PBEsol on HSE06 geometries gives Cd_Si in zincblende SiGe [F-43m, #216] (an ordered alloy, charge 0, spin 1, about C3v symmetry, nucleus: Si with 4 Ge at 2.37 to 2.41 Å, 4.79 Å from the atom with the most spin, mean of 3 alike) (remark: the ground state is unsure; probably depends on the cell's size; the isotropic part lacks core polarization) an isotropic hyperfine interaction with the ²⁹Si nucleus of -1.64 MHz and a b(²⁹Si) (A∥ = a + 2b) of -0.95 MHz.

ωB97M-V//ωB97X-D3(BJ) gives the gas-phase oxidative addition Pt(CH3)2(CO) + SiH2Cl2 → Pt(SiH2Cl)(CH3)2Cl(CO) an Eckart transmission coefficient for the highest-energy transition state at 100 °C of 1, an Eckart transmission coefficient for the highest-energy transition state at 200 °C of 1, an Eckart transmission coefficient for the highest-energy transition state at 300 °C of 1 and an Eckart transmission coefficient for the highest-energy transition state at 400 °C of 1.

r²SCAN ΔSCF on r²SCAN+rVV10 geometries gives a Hf atom (in C6H16HfN2; bonded to 2 N, and to 3 O of the surface) of the adsorbed product of the step O-H* + O-Hf(NEtMe)3* → (O)2Hf(NEtMe)2* + HNEtMe (earlier: Hf(NEtMe)4 binds at O-H and loses NEtMe as HNEtMe) on hydroxyl-covered monoclinic ZrO2(001) with a bridging OH density of 7.5 × 10¹⁴ cm⁻² (adsorbate coverage of 0.93 per nm²) (remark: not checked against measurements; the product may have lower forms; less sure for a transition metal in a compound) a Hf 4f7/2 XPS chemical shift vs. Hf bonded to 4 N in TEMAHf vapor of 0.53 eV, a Hf 4f7/2 ΔBE (initial state) relative to Hf bonded to 4 N in gaseous tetrakis(ethylmethylamino)hafnium of 1.31 eV and a final-state term of the Hf 4f7/2 CLS (total minus initial-state part) relative to Hf bonded to 4 N in gaseous TEMAH of -0.78 eV.

RPBE//rev-vdW-DF2 predicts that the reaction 3/2 [Cu(iPr-amd)]2(g) + 4 Al(CH3)3(g) → Cu3Al(s) + 3 Al(iPr-amd)(CH3)2(g) + 3 C2H4(g) + 3 H2(g) (iPr-amd: N,N'-diisopropylacetamidinate) (remark: this method missed its lab check, putting depositions too far uphill) has a reaction energy from total electronic energies of -3.37 eV, a reaction free energy ΔG(T = 200 °C, pi = 1 bar for each gas) of -5.38 eV, a reaction free energy ΔG(T = 300 °C, pi = 1 bar for each gas) of -5.72 eV and a reaction free energy ΔG(T = 400 °C, pi = 1 bar for each gas) of -6.05 eV.

DFT-HSE06 predicts that substitutional N on the O site in amorphous Ga-Zn-O (Ga:Zn = 2:1) (at the oxygen site bound to gallium at 1.82 and 1.95 Å and to zinc at 1.98 Å before defect formation) (remark: a learned potential made the glass; not checked against measurements, and a related check on crystals missed; the RPA puts such levels lower in energy; one site in one model) has a transition level ε(+1/-1) measured down from the CBM of 0.87 eV.

DFT-r2SCAN gives a free-standing 1.14 nm thick (110) film of WSi2 [I4/mmm] (5 atomic layers, with 5.6 N atoms/nm² adsorbed in an ordered layer on the top face, 300 K, current along [1-10]) (remark: not checked against measurements) a width-normalized ballistic conductance of 6.38 G₀/nm, a ballistic conductance normalised to cross-sectional area of 0.435 ×10¹⁵ S/m², a (G_bal/A)/(G_bal/A)_bulk of 3.32, an electrical conductivity normalized to the bulk value for the same constant relaxation time of 1.27 and a ballistic conductance relative to the clean film along the same crystal direction of 1.04.

r²SCAN+rVV10 gives the reaction Zr* + F* + H2O(g) → Zr(OH)* + HF(g) at a top Zr atom (originally bonded to 6 F) on ZrF4 (β polymorph), (100) surface (simulation cell with a 1.54 nm² cross-section parallel to the surface) (remark: not checked against measurements) a reaction energy ΔE for taking up the ligand of 0.27 eV.

r²SCAN with semicore states predicts that an O atom (bonded to 2 In and 1 Ga at 1.86 to 2.14 Å) in non-crystalline In-Ga oxide of metal composition In:Ga = 3:1 (defect-free, melt-quenched sample 8) (remark: such values missed their lab check; a learned potential made the glass) has a C_Q (e²qQ/h) of ¹⁷O of 5.07 MHz.

rev-vdW-DF2 on r²SCAN+rVV10 geometries gives one He atom in vitreous WO3 (at the bottleneck of one simulation cell, centered 4.13 Å from the nearest atom of the unperturbed glass, shortest guest–host contact He···O 4.14 Å) (remark: not checked against measurements; a learned potential made the glass; its cells are open ones, with large voids; the barrier is only a lower bound for its path; a lower path may be missing; the top is approximate, as no saddle converged) a permeation activation energy EP (maximum along the most favorable pathway through the glass, measured from the free gas) of -0.01 eV and an overall diffusion barrier along the optimal minimum-energy path (MEP) through the glass, referenced to the lowest-energy site of 0.02 eV.

r²SCAN+rVV10 gives charge-compensated Y-doped tetragonal Hf0.25Zr0.75O2 (P42/nmc) with Y on 6.25% of cation sites and vacancies on 1.56% of O sites (zero external stress, random alloy modelled by one Zr23Hf7Y2O63 SQS) an effective coordination of O atoms of 3.4 and an average length of bonds to O of 2.163 Å.

DFT-HSE06 gives interstitial N in 3C-SiC [F-43m] (net spin 1 μB at charge +2 and 0 μB at charge +1) (remark: the spin is unsure) a ΔQ in the one-dimensional configuration coordinate diagram (+2/+1) of 1.04 amu^½ Å and a max. atomic displacement, +2/+1 of 0.09 Å.

r²SCAN with a full core hole gives an O atom (neighbours Ga at 1.95 Å (which has 5 O), Zn at 2.11 Å (3 O), In at 2.34 Å (5 O), In at 2.36 Å (6 O), In at 2.46 Å (5 O); 2.1 Å from the defect) at an O vacancy (charge 0; the missing O was bonded to 2 In and 1 Zn; nearest metals Zn at 1.3 Å, In at 2.1 Å, In at 2.2 Å, Ga at 2.9 Å and Ga at 3.0 Å) in amorphous In-Ga-Zn oxide (In:Ga:Zn = 2:1:3) (1 eV broadening, energy scale calibrated to ZnO's measured peak) (remark: not checked against measurements; a learned potential made the glass) an O K-edge XAS peak cross-section (1st of 3 peaks) of 1.06 Mb, an O K-edge XAS peak cross-section (peak 2 of 3) of 0.74 Mb and an O K-edge XANES peak cross-section (peak 3 of 3) of 0.48 Mb.

rev-vdW-DF2 gives the dissociation of adsorbed TaCl5 into adsorbed TaCl4 and Cl on the Ta-covered, Al-terminated Al3Ta(110) surface (17.9 Ta nm⁻²) (1.4 nm² of surface per periodic cell) (remark: this method missed its lab check on clean surfaces' barriers; further bonds break past the saddle) a transition-state energy referenced to the vapor-phase reactant of -6.73 eV and a TS energy shift, covered minus clean surface, gas-referenced of -4.72 eV.

r²SCAN+rVV10 predicts that the band of the antisymmetric Al-O stretch of O bonded to three Al and Hf (mixed with the Al-O stretch of O bonded to three Al and Hf; Hf-O stretch of O bonded to three Al and Hf; the lower in wavenumber of 2 such; one mode per cell) at the reacting site before the step HfCl3* → HfCl2* + Cl* (earlier: HfCl4 dissociates at its bond to Cl) on clean α-Al2O3(0001) surface (cell covering 1.4 square nanometres) (remark: other bonds also changed, which the equation doesn't show) has a d_avg of the bonds involved in the stretching mode of 1.826 Å, a Cartesian spring constant between the bonded atoms along the internuclear axis of 9.3 eV/Å² and a contribution of the assigned motion to the band of 31 %.

optB88-vdW//rev-vdW-DF2 predicts that the reaction W((CH3)3CN)* → W(CH3C(CH2)(CH3)N)* + H* on W(110) (remark: the same calculation in rev-vdW-DF2 missed its lab check; a bond is so stretched that an adsorbate may be little more than its pieces; a ligand is bound by another atom than usual; the barrier may be too low, as DFT didn't follow the whole path) has a barrier height from the adsorbed reactant to the transition state of 0.75 eV.

DFT-r2SCAN gives an O atom (bonded to 1 In and 2 Ga; 3.21 Å from the defect) at an O vacancy with one H 2.6 Å away (charge -1; as H on metal; the missing O was bonded to 3 In; the metals nearest to the vacant site are In at 1.5 Å, In at 2.0 Å, In at 2.3 Å, Ga at 3.1 Å and Zn at 3.2 Å) in amorphous indium gallium zinc oxide with an atomic ratio of In:Ga:Zn = 2:3:1 (remark: not checked against measurements; a learned potential made the glass; metals trap two of the electrons, and in HSE06 such forms are almost never as stable as charge +1; without the cell's charged background, about 0.2 eV higher per unit of positive charge; with the core hole its sign may differ) an O 1s binding energy shift in the initial-state approximation, relative to the O mean in the pristine film of -0.08 eV and a change in the atom's initial-state O 1s binding energy on introducing the defect of 0.06 eV.